Calculated properties

clean Mo(110) surface, surface Mo atom (bonded to H and 10 Mo, and to Al of the adsorbate; 0.1 Å above the adsorbate-free surface's top heavy atom; one of 3 alike) beside reacted AlH3(NMe3) (split into C3H11AlN (on Mo) and H (on Mo)), surface coverage 0.89 nm⁻² by PBEsol ΔSCF on r2SCAN+rVV10 geometries (remark: its lab check passed, but had no case like this; other products may be lower) -> E_B(Mo 3d5/2) (E_F = 0, calibrated to one experimental line) 227.62 eV, Mo 3d5/2 binding energy shift relative to the substrate peak -0.27 eV